Calculated properties

crystal; symmetry; case; theory; DOS near EF (about ±0.2 eV) [states/eV per atom]; spin polarisation of the electronic states near the Fermi level [%]; largest local spin magnetic moment μ_spin [Bohr magnetons]; ΔE vs. the undeformed cell [meV atom⁻¹]; mean in-plane stress σ∥ (positive = tensile) [GPa]
tetragonal AuCoCuNi₂; P4mm, no. 99; -1.6% biaxial strain in the (001) plane; DFT-r2SCAN; 0.878; -63.02; 2.085; 1.822; -1.441